PoBiBr [P3m1], uniaxial strain ε = +1% along [112̄0] | r2SCAN+rVV10 | theoretical lowest direct bandgap 0.909 eV
rhombohedral ZrPbO₃ [R3c] | hybrid DFT (HSE06) | E_onset (α = 10 μm⁻¹) 4.469 eV | R at 589 nm 17.40 % | RI at 589 nm 2.431 | optical extinction coefficient at a wavelength of 589 nm 0.000 | RI at 193 nm 3.102 | optical extinction coefficient at a wavelength of 193 nm 1.883 [experimental value: ZrPbO3 (Pbam): refractive index = 2.2 (at 589 nm, greatest principal value)]
Ga₂CuPt₄La [C2/m], ε_biax = +1.5% in the (001) plane, all other strains zero | DFT (r2SCAN) | electronic DOS in a window of about ±0.2 eV centered on the Fermi energy 0.403 states/eV per atom | total energy per atom referenced to zero strain 8.393 meV/atom | average in-plane stress (tensile positive) 5.089 GPa
Al₆PtNiRh₄ [C2/m] | DFT (r2SCAN) | incompressibility 204 GPa
TaAs2 [C2/m], -1.5% uniaxial strain along [010] | DFT (PBEsol) | total energy per atom referenced to zero strain 2.614 meV/atom | longitudinal stress in uniaxial tension (+) or compression (−) -3.129 GPa
Pd₉MnTa₂ [I4/mmm] | r2SCAN+rVV10 (remark: not the ground state) | magnetic moment per atom 0.4 μ_B/atom
Co₄MoTi₃ [R3̄m] | DFT (r2SCAN) | lattice constant a 4.234 angstrom | lattice parameter c 20.71 angstrom | volumetric mass density 7.364 g/cc | average distance from each atom to its closest neighbor 2.577 angstrom
AlAuHf₂ [I4/mmm] | DFT (r2SCAN) | E_form -0.4 eV per atom
Co5Ni3Pt2 [Amm2], +4.5% shear strain between [010] and [001] | EAM (force field) | total energy per atom referenced to zero strain 3.752 meV/atom | shear stress 2.352 GPa
Ti₃SrBa₂O₉ [Amm2], under biaxial strain of -1.5% in the (010) plane | DFT (PBEsol) | lattice constant a 3.876 angstrom | length of lattice vector b 16.96 angstrom | lattice parameter c 5.553 angstrom | volumetric mass density 5.911 g/cc | average distance from each atom to its closest neighbor 2.058 angstrom | shortest Ba–neighbor distance in the first coordination shell 2.715 angstrom
Al₄Ir₂Fe [P4₂/mmc] | WC | electronic DOS in a window of about ±0.4 eV centered on the Fermi energy 0.357 states/eV per atom
C₆Cl₂N₄S₂ [P2₁/c] | r2SCAN+D3(BJ)-ATM (remark: doubtful) | harmonic average of the effective mass of holes over crystal directions 4.616 m_e
GaSbAl₄N₂P₄ [Cm] | PET-OMAD-S (machine-learned potential) | incompressibility 91 GPa
Al₂In₃Sb₅ [R3m] | hybrid DFT (HSE06) | E_onset (α = 10 μm⁻¹) 1.995 eV | R at 589 nm 40.87 % | RI at 589 nm 4.426 | optical extinction coefficient at a wavelength of 589 nm 0.706 | RI at 193 nm 0.886 | optical extinction coefficient at a wavelength of 193 nm 2.309
L21 AlCo₂Zr | PET-OMat-S (machine-learned potential) | Voigt–Reuss–Hill shear modulus 75.97 GPa | VRH-averaged elastic modulus E 195.9 GPa | second-order elastic constant C11 245.2 GPa | second-order elastic constant C12 110.3 GPa | second-order elastic constant C44 82.23 GPa | Poisson's ratio (Voigt–Reuss–Hill average) 0.290
ZnInI₃ [C2/m] | DFT (PBEsol) (remark: doubtful: it includes the strain energy of another functional's geometry) | E_form -0.7 eV per atom
MgRuIn [Amm2] | vdW-DF-cx | electronic DOS in a window of about ±0.2 eV centered on the Fermi energy 0.437 states/eV per atom
Ni₃PtGe₂ [P6̄m2] | WC (remark: doubtful: it includes the strain energy of another functional's geometry) | E_form -0.2 eV per atom
MnTiSe₄ [C2/m] | r2SCAN+rVV10 | E_form -1.0 eV per atom
NiHfGe [P2₁/m] | PET-OMat-S (machine-learned potential) | lowest ω_opt(Γ) (< 0 if imaginary) 55.59 cm⁻¹
Co₃Sc₄ [R3̄m] | SevenNet-0 (machine-learned potential) (remark: without LO-TO splitting) | highest-frequency Γ mode without LO–TO splitting 225 cm⁻¹
Mo₃ZrSe₂Te₆ [P3m1] | rev-vdW-DF2 | mean atomic volume 25 Å^3/atom
Sn₃Co₈Cu₄Si [R3̄m], under an applied pressure of 8 GPa | PET-OMat-S (machine-learned potential) | mean atomic volume 12 Å^3/atom
Ge5Si3 [P-4m2] | MS2 | theoretical bandgap energy 0.7 eV